First-principles data

| Formula | Space group | System | Functional | Result | experiment |
|---|---|---|---|---|---|
| InGaAs2 | P3m1 | with -1.5% equibiaxial strain applied parallel to (0001) | PBE | lattice constant a 4.147 Å; lattice constant c 7.005 Å | - |
| TaNbC2 | P-6m2 | Cl replacing C (next to 3 Nb and 2 Ta), substitution level 1/16 | LDA | lattice constant a 3.707 Å; lattice constant c 4.420 Å; mean distance from the doped site to its 5 nearest neighbours 2.511 Å; change in volume per atom 3.362 % | - |
| C14 Laves phase ZrRe2 | - | - | r2SCAN | lattice constant a 5.275 Å; lattice constant c 8.648 Å | a = 5.25, c = 8.58 Å (MgZn2 type (C14)) |
| Ge3Si3N8 | Cc | - | PBE | lattice constant a 8.079 Å; lattice constant b 13.93 Å; lattice constant c 5.825 Å | - |
| Ta3W3N4 | P4mm | O substituting for N (site 4 of 4), 12.5% O | r2SCAN | lattice constant a 3.034 Å; lattice constant c 12.73 Å; mean distance from the doped site to its 6 nearest neighbours 2.230 Å; change in volume per atom 0.201 % | - |
| Be3ZnO4 | I-42m | with +0.5% equibiaxial strain applied parallel to (001) | PBEsol | lattice constant a 4.046 Å; lattice constant c 7.797 Å | - |
| Co3Al4 | C2/m | - | PBEsol | lattice constant a 11.06 Å; lattice constant b 3.865 Å; lattice constant c 4.784 Å; density 4.909 g/cm³; mean distance to the nearest neighbour 2.375 Å; β of the conventional cell 109.7 ° | - |
| Si3C2Ge | I-4m2 | - | PBEsol | lattice constant a 3.266 Å; lattice constant c 14.85 Å | - |
| Mo3MnAl2 | P4mm | - | PBEsol | lattice constant a 3.093 Å; lattice constant c 8.950 Å; density 7.697 g/cm³; mean distance to the nearest neighbour 2.591 Å; shortest distance between two atoms 2.511 Å | - |
| Al4B4N7As | Pm | C replacing N (site 2 of 7), C doping level: 14.3% | r2SCAN+rVV10 | lattice constant a 7.189 Å; lattice constant b 2.801 Å; lattice constant c 9.910 Å; mean distance from the doped site to its nearest neighbour 1.506 Å; change in volume per atom 1.051 % | - |
| SnGeO4 | Pmn21 | - | PBEsol | lattice constant a 3.066 Å; lattice constant b 9.232 Å; lattice constant c 4.575 Å | - |
| ZnSiAsBi | R3m | - | PBEsol | lattice constant a 4.163 Å; lattice constant c 20.48 Å | - |